[r2SCAN] N4ScTi3 (Cmmm): degree of elongation of the equilibrium particle shape = 1, flatness of the crystal's equilibrium form = 1, mean surface energy of the equilibrium morphology = 1.45 J/m², formation energy at a particle size of 5 nm = -1.859 eV per atom, equilibrium morphology sphericity = 0.81